DFT results

| compound | space group | case | functional | remark | result | experiment |
|---|---|---|---|---|---|---|
| TiFeO3 | R3c | - | LAK | - | maximum spin magnetic moment on a single atom 3.799 μ_B | TiFeO3 (R-3): ordered moment 4 μB (for Fe, approximate, neutron diffraction) |
| hexagonal MnVN2Br2 | P-6m2, hexagonal | +1.5% biaxial strain parallel to (0001) | rev-vdW-DF2 | - | net magnetization 0.88 Bohr magnetons per atom | - |
| MoS2 | - | nanosheet, +1.6% in-plane uniaxial strain perpendicular to the shortest lattice vector | SevenNet-l3i5 (machine-learned potential) | - | lowest Γ-point phonon frequency excluding acoustic modes (imaginary reported as negative) 244.1 cm-1 | - |
| Hf2Zr2NbN5 | Cm | - | GGA-PBEsol | - | Zr-site bond length averaged over the 6 nearest neighbours 2.259 angstrom | - |
| rhombohedral Au2CuSn3 | R-3c, rhombohedral | - | GGA-PBE | - | E_f -0.06 eV/atom | - |
| CoSbS | P213 | -0.8% biaxial strain in the (001) plane | PBE0 | - | theoretical smallest direct gap 2.292 eV | unstrained CoSbS (pararammelsbergite type, Pbca): band gap 0.5 eV (thermal gap, from data above 600 K, resistivity vs temperature) |
| trigonal Cd6S5Se | P3m1, trigonal | +1.6% (10-10) biaxial strain, out-of-plane dimension fixed | GGA-PBEsol | - | mean nearest-neighbour distance 2.554 angstrom; shortest S–X distance (X in the first shell) 2.546 angstrom; distance from sulfur to the furthest atom in its first coordination sphere 2.554 angstrom | - |
| rhombohedral ScBi2RuO6 | R3, rhombohedral | - | SCAN | doubtful: it includes the strain energy of another functional's geometry | E_f -1.78 eV/atom | - |